Simulation summary

* a-SiO2 (4.1 OH/nm²), band of the O-H stretch of hydrogen-bonded OH bonded to Si (the lower in wavenumber of 2 such; one mode per cell) at the reacting site before the step O-H* + SiMe3(OEt) → O-SiMe2(OEt)* + CH4, 1.5 nm² cell: GGA-PBEsol (remark: not checked against measurements; one small patch, and a learned potential made the glass) IR band intensity per simulation cell (electric field along the surface normal) 0.1 km/mol
* OH-covered monoclinic HfO2(-111) (2.3 terminal OH nm⁻², 2.3 bridging OH nm⁻²), band of the bend of OH bonded to two Hf (the lower in wavenumber of 2 such; 3 modes per cell) at the reacting site before the step O-H* + TaCl5 → O-TaCl4* + HCl, 1.3 nm² cell: rev-vdW-DF2 (remark: not checked against measurements) IR band intensity per simulation cell (electric field along the surface normal) 69 km/mol
* a-InGaZnO4 (6.9 OH/nm²), band of the Si-H stretch of SiH3 bonded to O (the highest in wavenumber of 3 such; one mode per cell) at the reacting site before the step O-H* + O-SiH3* → (O)2SiH2* + H2 (earlier: SiH3(NiPr2) binds at O-H and loses NiPr2 as HNiPr2), 1.2 nm² cell: GGA-PBEsol (remark: not checked against measurements; one small patch, and a learned potential made the glass; rough, from few k-points) IR intensity per cell summed over both in-plane directions 38 km/mol
* bare Ir(111) surface, band of the antisymmetric N-C stretch of CH3 bonded to N (the highest in wavenumber of 3 such; one mode per cell) at the reacting site after the step Ti(NMe2)4 → Ti(NMe2)3* + NMe2*, 1.0 nm² cell: GGA-PBEsol (remark: not checked against measurements; the product may have lower forms) IR band intensity per simulation cell (electric field along the surface normal) 4.7 km/mol
* β-Si3N4(0001) (NH2: 6.0 nm⁻², NH: 6.0 nm⁻²), band of the antisymmetric N-H stretch of weakly hydrogen-bonded NH2 bonded to Si (4 modes per cell) at the reacting site before the step Ru(chd)(CO)3 → Ru(chd)(CO)2* + CO (chd = 1,3-cyclohexadiene), 1.5 nm² cell: r2SCAN+rVV10 (remark: not checked against measurements) IR band intensity per simulation cell (electric field along the surface normal) 15 km/mol
* 2×1-reconstructed (100) face of silicon with one hydrogen atom chemisorbed on every dimer atom, band of the C-C stretch of CH3 bonded to C (mixed with the rock of CH3 bonded to C; the highest in wavenumber of 3 such; one mode per cell) at the reacting site after the step Si-H* + Hf(NEtMe)4 → Si-Hf(NEtMe)3* + HNEtMe, 1.2 nm² cell: rev-vdW-DF2 (remark: not checked against measurements; the product may have lower forms) IR band intensity per simulation cell (electric field along the surface normal) 3.1 km/mol
* bare Al(111) surface, band of the symmetric Ru-C stretch of CH bonded to two C and Ru (one mode per cell) at the reacting site after the step RuCp2 → Ru(C5H5)* + C5H5*, 1.1 nm² cell: rev-vdW-DF2 (remark: not checked against measurements; the product may have lower forms) IR band intensity per simulation cell (electric field along the surface normal) 0.0 km/mol
* bare Mo(110) surface, band of the C-C stretch of CH bonded to two C and Mo (mixed with the bend of CH bonded to two C and two Mo; the 3rd highest in wavenumber of 3 such; one mode per cell) at the reacting site after the step C5H5* → C5H4* + H* (earlier: Cp is adsorbed alone), 1.1 nm² cell: r2SCAN+rVV10 (remark: not checked against measurements; the product may have lower forms) IR band intensity per simulation cell (electric field along the surface normal) 4.1 km/mol
* hydroxyl-covered (0001) face of alpha-Al2O3 with 15.3 bridged OH groups/nm², band of the symmetric C-H stretch of CH3 bonded to C (mixed with the antisymmetric C-H stretch of CH2 bonded to two C; one mode per cell) at the reacting site after the step O-H* + Ru(EtCp)2 → O-Ru(EtCp)* + EtCpH, 1.4 nm² cell: rev-vdW-DF2 (remark: not checked against measurements; the product may have lower forms) IR band intensity per simulation cell (electric field along the surface normal) 0.0 km/mol
* Ru(0001), with a quarter layer of O in hcp hollows (2×2), band of the C-H stretch of CH bonded to two C and Pt (the lower in wavenumber of 2 such; one mode per cell) at the reacting site after the step Pt(MeCp)Me3 → Pt(MeCp)Me2* + Me*, 1.0 nm² cell: r2SCAN+rVV10 (remark: not checked against measurements; the product may have lower forms) IR band intensity per simulation cell (electric field along the surface normal) 0.5 km/mol
* (0001)-oriented SiC (4H polytype) with one OH bonded to each uppermost silicon atom, band of the Si-O stretch of OH bonded to Si (the higher in wavenumber of 2 such; one mode per cell) at the reacting site before the step O-H* + Hf(NMe2)4 → O-Hf(NMe2)3* + HNMe2, 1.0 nm² cell: GGA-PBEsol (remark: not checked against measurements; an idealized termination) IR band intensity per simulation cell (electric field along the surface normal) 190 km/mol
* bare (10-10) facet of GaN, band of the symmetric Mo-N stretch of N bonded to three Ga and Mo (mixed with the Ga-N stretch of N bonded to three Ga and Mo; one mode per cell) at the reacting site after the step MoO2Cl2 → MoO2Cl* + Cl*, 1.0 nm² cell: GGA-PBEsol (remark: not checked against measurements; the product may have lower forms; rough, from few k-points) IR intensity per cell summed over both in-plane directions 1100 km/mol